crystal, symmetry, theory, remark, highest zone-center phonon frequency [cm-1]
PbSi5Ge6, P3m1, PET-OMat-S (machine-learned potential), without LO-TO splitting, 390
MgCuHBr2, P2/m, MACE-MPA-0 (machine-learned potential), without LO-TO splitting, 1413